DFT results

Compound & Case & Theory & Remark & Binding energy (positive if bound) relative to interstitial H 5.3 Å into the amorphous SiO2 (Fermi level at the VBM of Si) [eV] & Binding energy (positive if bound) relative to interstitial H 5.3 Å into the amorphous SiO2 (Fermi level at mid-gap of Si) [eV] & Binding energy (positive if bound) relative to interstitial H 5.3 Å into the amorphous SiO2 (Fermi level at the CBM of Si) [eV] \\
\hline
a Si dangling bond (backed by three O) with added H near the interface of SiO2 on Si(111) & 4.8 Å into the amorphous SiO2 from interface 2 & r2SCAN meta-GGA & one site in one model; a lower structure may be missing; the same calculation in HSE06 missed its lab check & 3.17 & 3.55 & 3.90 \\